Computed values

gaseous Hf(OMe)4(py), name: tetramethoxo(pyridine)hafnium / binary-encounter-Bethe (BEB) theory on Hartree-Fock orbitals with an ωB97M-V threshold (remark: not checked against measurements) / total electron impact ionisation cross-section at 10 eV 0.320 Å² / total electron impact ionisation cross-section at 12 eV 1.55 Å² / total electron impact ionisation cross-section at 15 eV 4.44 Å² / total electron impact ionisation cross-section at 20 eV 10.9 Å² / total electron impact ionisation cross-section at 30 eV 21.3 Å² / total electron impact ionisation cross-section at 50 eV 30.8 Å²
gaseous SiMe3(iPr), name: isopropyltrimethylsilane / binary-encounter-Bethe (BEB) theory on G0W0 levels//ωB97X-D3(BJ) (remark: not checked against measurements) / total electron impact ionisation cross-section at 10 eV 0.0133 Å² / total electron impact ionisation cross-section at 12 eV 0.579 Å² / total electron impact ionisation cross-section at 15 eV 2.77 Å² / total electron impact ionisation cross-section at 20 eV 8.17 Å² / total electron impact ionisation cross-section at 30 eV 15.7 Å² / total electron impact ionisation cross-section at 50 eV 21.4 Å²
gaseous FeBr(CO), name: bromo(carbonyl)iron / binary-encounter-Bethe (BEB) theory on G0W0 levels//ωB97X-D3(BJ) (remark: not checked against measurements) / total electron impact ionisation cross-section at 10 eV 0.170 Å² / total electron impact ionisation cross-section at 12 eV 0.897 Å² / total electron impact ionisation cross-section at 15 eV 2.23 Å² / total electron impact ionisation cross-section at 20 eV 4.27 Å² / total electron impact ionisation cross-section at 30 eV 7.35 Å² / total electron impact ionisation cross-section at 50 eV 10.0 Å²
gaseous Ir(OAc)3, name: tris(acetato)iridium / binary-encounter-Bethe (BEB) theory on G0W0 levels//ωB97X-D3(BJ) (remark: not checked against measurements) / total electron impact ionisation cross-section at 10 eV 0.495 Å² / total electron impact ionisation cross-section at 12 eV 1.42 Å² / total electron impact ionisation cross-section at 15 eV 3.95 Å² / total electron impact ionisation cross-section at 20 eV 10.0 Å² / total electron impact ionisation cross-section at 30 eV 19.4 Å² / total electron impact ionisation cross-section at 50 eV 28.0 Å²
gaseous GaMe2(iPr), name: isopropyldimethylgallium / binary-encounter-Bethe (BEB) theory on G0W0 levels//ωB97X-D3(BJ) (remark: not checked against measurements) / total electron impact ionisation cross-section at 10 eV 0.188 Å² / total electron impact ionisation cross-section at 12 eV 0.766 Å² / total electron impact ionisation cross-section at 15 eV 2.70 Å² / total electron impact ionisation cross-section at 20 eV 7.17 Å² / total electron impact ionisation cross-section at 30 eV 13.3 Å² / total electron impact ionisation cross-section at 50 eV 18.1 Å²
gaseous RhF(CO)2, name: dicarbonylfluororhodium / binary-encounter-Bethe (BEB) theory on G0W0 levels//ωB97X-D3(BJ) (remark: not checked against measurements) / total electron impact ionisation cross-section at 10 eV 0.0413 Å² / total electron impact ionisation cross-section at 12 eV 0.489 Å² / total electron impact ionisation cross-section at 15 eV 1.52 Å² / total electron impact ionisation cross-section at 20 eV 3.69 Å² / total electron impact ionisation cross-section at 30 eV 7.53 Å² / total electron impact ionisation cross-section at 50 eV 11.1 Å²
gaseous GaH2(hmds), name: (bis(trimethylsilyl)amido)dihydridogallium / binary-encounter-Bethe (BEB) theory on G0W0 levels//ωB97X-D3(BJ) (remark: not checked against measurements) / total electron impact ionisation cross-section at 10 eV 0.119 Å² / total electron impact ionisation cross-section at 12 eV 1.11 Å² / total electron impact ionisation cross-section at 15 eV 4.57 Å² / total electron impact ionisation cross-section at 20 eV 12.4 Å² / total electron impact ionisation cross-section at 30 eV 23.0 Å² / total electron impact ionisation cross-section at 50 eV 30.9 Å²
gaseous AlCl2(NMe2), name: dichloro(dimethylamido)aluminium / binary-encounter-Bethe (BEB) theory on G0W0 levels//ωB97X-D3(BJ) (remark: not checked against measurements) / total electron impact ionisation cross-section at 10 eV 0.111 Å² / total electron impact ionisation cross-section at 12 eV 0.414 Å² / total electron impact ionisation cross-section at 15 eV 2.28 Å² / total electron impact ionisation cross-section at 20 eV 6.48 Å² / total electron impact ionisation cross-section at 30 eV 12.3 Å² / total electron impact ionisation cross-section at 50 eV 16.8 Å²
gaseous GeH2(NH2)2, name: diaminogermane / binary-encounter-Bethe (BEB) theory on G0W0 levels//ωB97X-D3(BJ) (remark: not checked against measurements) / total electron impact ionisation cross-section at 10 eV 0.0180 Å² / total electron impact ionisation cross-section at 12 eV 0.505 Å² / total electron impact ionisation cross-section at 15 eV 1.66 Å² / total electron impact ionisation cross-section at 20 eV 3.88 Å² / total electron impact ionisation cross-section at 30 eV 7.03 Å² / total electron impact ionisation cross-section at 50 eV 9.48 Å²
gaseous Ge(OMe)2, name: dimethoxogermanium / binary-encounter-Bethe (BEB) theory on G0W0 levels//ωB97X-D3(BJ) (remark: not checked against measurements) / total electron impact ionisation cross-section at 10 eV 0.0160 Å² / total electron impact ionisation cross-section at 12 eV 0.541 Å² / total electron impact ionisation cross-section at 15 eV 1.80 Å² / total electron impact ionisation cross-section at 20 eV 4.58 Å² / total electron impact ionisation cross-section at 30 eV 8.69 Å² / total electron impact ionisation cross-section at 50 eV 12.2 Å²
gaseous LuOF, name: fluorooxolutetium / binary-encounter-Bethe (BEB) theory on Hartree-Fock orbitals with an ωB97M-V threshold (remark: not checked against measurements) / total electron impact ionisation cross-section at 10 eV 0.0984 Å² / total electron impact ionisation cross-section at 12 eV 0.607 Å² / total electron impact ionisation cross-section at 15 eV 1.37 Å² / total electron impact ionisation cross-section at 20 eV 2.71 Å²
gaseous InCl2(PH3), name: dichloro(phosphine)indium / binary-encounter-Bethe (BEB) theory on G0W0 levels//ωB97X-D3(BJ) (remark: not checked against measurements) / total electron impact ionisation cross-section at 10 eV 0.227 Å² / total electron impact ionisation cross-section at 12 eV 1.06 Å² / total electron impact ionisation cross-section at 15 eV 3.53 Å² / total electron impact ionisation cross-section at 20 eV 7.52 Å² / total electron impact ionisation cross-section at 30 eV 12.5 Å² / total electron impact ionisation cross-section at 50 eV 16.2 Å²